Simulation summary

| compound | case | functional | remark | result |
|---|---|---|---|---|
| non-crystalline LaAlO3 | reaction La-O + H2 → La-H + H-O of one molecule with one La-O bond, single typical site, bond length 2.68 Å, first shell of target La: 6 O, of leaving O: 1 Al and 3 La, angles to the bond at O: 92°, 100°, 141° | PBE0-D3(BJ) on r²SCAN+rVV10 geometries | the same calculation in r2SCAN+rVV10 missed its lab check on reaction energies; a learned potential made the glass; other bonds change too; the search is unsure in glasses with a metal; the attacked bond doesn't fully break | Δ_rE relative to the infinitely separated molecule and glass, negative if exoergic 1.25 eV |
| 16-formula-unit rock-salt MgO cell with 2 B on the Mg sublattice and 1 empty Mg site | lowest arrangement found, stress-free, space group Fmm2, pseudocubic axes a ≤ b ≤ c, single domain at 0 K and fixed strain | r²SCAN+rVV10 with PBEsol's Born charges and ε∞ | not checked against measurements; r2SCAN+rVV10 misses the rise in permittivity seen in real (Be,Mg)O films | dielectric constant along c between fields of ±1 MV/cm 11.3; field-induced polarisation along c at 1 MV/cm, stiffer sense 0.90 μC/cm2; electrostatic energy density stored under a c-axis field of 1 MV/cm in the stiffer sense 0.45 J/cm³; P_ind (1 MV/cm, c axis, softer polarity) 0.91 μC/cm2; U_stored (E = 1 MV/cm, E ∥ c, softer polarity) 0.45 J/cm³ |
| dissociation of adsorbed HCHO into CH2* and O* on Al-terminated Ni2Al3(10-11) | - | r²SCAN+rVV10//rev-vdW-DF2 | not checked against measurements | Δ_rE for separately adsorbed species -1.80 eV |
| α-cristobalite SiO2(101) with 4.9 single silanols per nm² | N atom (in C6H18N3V; bonded to 2 C and V; one of 3 alike) of the adsorbed product of the step O-H* + V(NMe2)4 → O-V(NMe2)3* + HNMe2, coverage 0.61 per nm² | HSE06 ΔSCF on r²SCAN+rVV10 geometries | not checked against measurements; the product may have lower forms | ΔBE(N 1s) vs. gas-phase NH3 (reference N bonded to 3 H) -1.94 eV |